cubic Al₂RuTi (F4̄3m, No. 216); LDA; calculated band gap 0.46 eV
monoclinic ordered MgGeP₀.₅Sb₁.₅ (C2, No. 5); r²SCAN; energy of formation -0.18 eV/atom
tetragonal Ag₂MgSe₄Si (I4̄2m, No. 121); r²SCAN (remark: without LO-TO splitting); top optical phonon 412 cm-1
hexagonal As₂CoRe (P6₃/mmc, No. 194); PBEsol; bulk modulus 199 GPa
trigonal C₄MoSi₂Zr (P3m1, No. 156), P3m1 configuration, 20% heteroatomic pairs; PBEsol; volume 12.2 Å³/atom
monoclinic CoCu₃Ni (Cm, No. 8), +1.8% shear, axes [001] and [010]; PBEsol; mean distance to the nearest neighbour 2.436 Å; shortest distance from Cu to its first shell of neighbours 2.470 Å; longest distance from Cu to its first shell of neighbours 2.549 Å
tetragonal Ag₄LiZn₄ (I4/mmm, No. 139); MACE-MPA-0 (machine-learned potential); elastic constant C44 38.13 GPa; Poisson's ratio (Hill average) 0.356; longitudinal speed of sound in a polycrystal 3.496 km/s; transverse speed of sound in a polycrystal 1.654 km/s; elastic Debye temperature 220.4 K
monoclinic Bi₂O₆W (C2/m, No. 12), -3% biaxial strain parallel to (100), zero out-of-plane strain; HSE06; calculated band gap 2.94 eV
monoclinic Ca₃SSe₂ (Pm, No. 6); r²SCAN; hole mass (harmonic mean over directions) 0.563 m_e
trigonal ordered LaIn₀.₅Ga₀.₅CO (P3m1, No. 156); HLE17; hole mass (harmonic mean over directions) 1.161 m_e
triclinic C₁₆H₁₄IN₃S₂ (P1, No. 1), at 3 GPa; r2SCAN+D3(BJ); volume 9.6 Å³/atom
trigonal ordered Hf₀.₆Ti₀.₄Se₁.₈Te₀.₂ (P3m1, No. 156), uniaxial strain ε = -3% along [112̄0]; r2SCAN+D3(BJ); mean transverse strain 0.578 %
tetragonal AsCa₄ClS₂ (I4/mmm, No. 139); WC; hole mass (harmonic mean over directions) 0.472 m_e; shear modulus (Hill average) 34.82 GPa; Young's modulus (Hill average) 85.21 GPa; elastic constant C11 124.5 GPa; elastic constant C12 19.44 GPa
orthorhombic ordered Sc₀.₂₅Ga₀.₅In₀.₂₅N (Pmm2, No. 25); HSE06; calculated band gap 2.42 eV
γ''-NbNi₃, +1.5% biaxial strain parallel to (001), zero out-of-plane strain; PBEsol; density of states within about 0.2 eV of the Fermi level 0.435 states/eV per atom; mean Fermi velocity 3.911 10⁵ m/s; energy relative to the unstrained cell 7.724 meV/atom; mean in-plane stress, positive in tension 7.305 GPa
cubic Ac₂KOsSe₆ (Fm3̄m, No. 225); PBEsol; net moment 0.07 μB/atom
cubic CoRu₂Sb (Fm3̄m, No. 225), biaxial ε∥ = +2%, (111) plane; HSE06; calculated band gap 0.00 eV
trigonal ordered Sr₀.₅Ca₀.₅AuGa (P3̄m1, No. 164), uniaxial strain ε = -1% along [0001]; PBEsol; energy relative to the unstrained cell 0.229 meV/atom; uniaxial stress, positive in tension -0.458 GPa
orthorhombic Co₂La₂Mg (Cmmm, No. 65); PBEsol; longest distance from Mg to its first shell of neighbours 3.057 Å
monoclinic Mg₂Ni₂Si₃ (C2/m, No. 12), uniaxial strain ε = +1% along [100]; r²SCAN; volume 14.0 Å³/atom
monoclinic ordered Sn₀.₂₅Ge₀.₇₅O₂ (C2/m, No. 12); r²SCAN; lattice constant a 8.956 Å; lattice constant b 5.940 Å; lattice constant c 4.514 Å; density 6.425 g/cm³; mean distance to the nearest neighbour 1.903 Å; β of the conventional cell 90.81 °
orthorhombic MoTaV₄ (Cmmm, No. 65); TM; volume 14.5 Å³/atom
rhombohedral CoPd (R3̄m, No. 166), at 10 GPa; SevenNet-0 (machine-learned potential); volume 12.8 Å³/atom
monoclinic Hg₃S₂Se₄Zn₃ (Cm, No. 8); PBEsol (remark: doubtful: the gap is so narrow that the bands may be crossed or inverted); calculated band gap 0.10 eV